Calculated properties

formula & symmetry & case & functional & remark & energy of formation [eV] \\
\hline
GaO8RuSr4 & Cmmm, #65 & neutral Sr self-interstitial, 28-atom supercell, elemental reference states & DFT-HSE06 & not the ground state; doubtful: it includes the strain energy of another functional's geometry & 1.12 \\